Calculated properties

With r²SCAN, we obtain for an O atom (bonded to 2 In and 1 Ga; 2.98 Å from the defect) at an O vacancy holding one H (charge +1; as H on metal; the missing O was bonded to 2 In and 1 Ga; nearest metals Ga at 1.8 Å, In at 2.2 Å, In at 3.0 Å, Ga at 3.7 Å and Ga at 3.7 Å) in amorphous InGaZnO4 (remark: such values missed their lab check; a learned potential made the glass) a ¹⁷O QCC (C_Q) of 5.24 MHz and an EFG asymmetry parameter η of 0.39.